| formula | case | theory | remark | stable defect charge at E_F − E_V = 0, with E_V that of GaN [e] | lowest-energy charge state with the Fermi level at the GaN CBM [e] |
|---|---|---|---|---|---|
| •N≡Ga3 dangling bond with an added F, near the interface of SiO2 on polar-face GaN | 1.0 Å deep in GaN, interface 2, N-face (000-1) GaN/SiO2 | HSE06 hybrid DFT | one site in one model; shallow levels aren't counted; a lower structure may be missing; the passivant doesn't stay bonded at the defect; the defect moves or rebonds away from this site | 0.00 | -2 |
| missing N atom near the interface of an Al2O3 film on GaN(0001) | 0.9 Å deep in GaN, interface 2, N-face (000-1) GaN/Al2O3 | TASK | one site in one model; shallow levels aren't counted; a lower state of another sort isn't counted | 3 | 0.00 |
| H_i near the Si3N4/GaN(1-100) interface | depth 0.0 Å in GaN from interface 2, N-bonded (1) at charge +1, Si-bonded (1) at charge -1 | HISS | one site in one model; shallow levels aren't counted; its depth differs with its charge | 1 | -1 |